{"compound": "monoclinic LaS2", "system": "Sb at the S position (Sb_S) (next to 5 La), 1 in 16", "method": "WC", "remark": "doubtful: it includes the strain energy of another functional's geometry", "substitution energy E_sub [eV]": 3.95}
{"compound": "CdSnSeTe", "space_group": "R3m, no. 160", "system": "In at the Sn position (In_Sn), 1 in 7", "method": "DFT-LDA", "remark": "doubtful: it includes the strain energy of another functional's geometry", "substitution energy E_sub [eV]": -0.17}
{"compound": "epsilon-W2C", "system": "P at the C position (P_C) (site 2 of 2), 1 in 9", "method": "PET-OMAD-S (machine-learned potential)", "substitution energy E_sub [eV]": 1.86}
{"compound": "defect chalcopyrite Ga2ZnS4", "space_group": "I-4, no. 82", "system": "Co at the Ga position (Co_Ga) (site 2 of 2), 1 in 10", "method": "DFT (PBEsol)", "substitution energy E_sub [eV]": 2.36}
{"compound": "ZrHf3C4", "space_group": "Pmmm, no. 47", "system": "Na at the Zr position (Na_Zr), 1 in 4", "method": "DFT (PBE)", "substitution energy E_sub [eV]": 6.86}
{"compound": "SnGe4Si", "space_group": "P3m1, no. 156", "system": "Sb at the Sn position (Sb_Sn), 1 in 4", "method": "PET-OMAD-S (machine-learned potential)", "substitution energy E_sub [eV]": 0.34}
{"compound": "HfZrN", "space_group": "Pmn21", "system": "C substituting for N, 1 in 8", "method": "r2SCAN meta-GGA", "substitution energy E_sub [eV]": 1.82}
{"compound": "hexagonal MoSi2", "system": "Nb at the Mo position (Nb_Mo), 1 in 9", "method": "r2SCAN meta-GGA", "substitution energy E_sub [eV]": -0.15}
{"compound": "Si3C", "space_group": "R3m, no. 160", "system": "Al at the Si position (Al_Si) (next to 3 C), 1 in 21", "method": "rev-vdW-DF2", "remark": "doubtful: it includes the strain energy of another functional's geometry", "substitution energy E_sub [eV]": -1.38}
{"compound": "Ni3CoSi8", "space_group": "Pm-3m, no. 221", "system": "Fe at the Ni position (Fe_Ni), 1 in 12", "method": "DFT (PBEsol)", "remark": "doubtful", "substitution energy E_sub [eV]": -0.97}
{"compound": "C15b SnCu4Mg", "system": "In at the Mg position (In_Mg), 1 in 4", "method": "DFT (PBEsol)", "substitution energy E_sub [eV]": 0.80}
{"compound": "ullmannite (NiSbS)", "system": "Al at the Ni position (Al_Ni), 1 in 8", "method": "PET-OMat-S (machine-learned potential)", "substitution energy E_sub [eV]": 0.15}
{"compound": "Al2GaInO6", "space_group": "R3, no. 146", "system": "Zn at the Ga position (Zn_Ga), 1 in 4", "method": "DFT (PBEsol)", "substitution energy E_sub [eV]": 2.95}
{"compound": "W2S2SeTe", "space_group": "P3m1, no. 156", "system": "Nb at the W position (Nb_W) (next to 3 S and 3 Te), 1 in 8", "method": "r2SCAN+D3(BJ)", "substitution energy E_sub [eV]": -1.08}
{"compound": "InAl3N4", "space_group": "P-43m, no. 215", "system": "Cd at the In position (Cd_In), 1 in 4", "method": "DFT (PBEsol)", "remark": "doubtful: it includes the strain energy of another functional's geometry", "substitution energy E_sub [eV]": 2.54}
{"compound": "cubic SnBaO3", "space_group": "Pm-3m, no. 221", "system": "Ni at the Sn position (Ni_Sn), 1 in 7", "method": "DFT (PBE)", "remark": "doubtful: it includes the strain energy of another functional's geometry", "substitution energy E_sub [eV]": 3.83}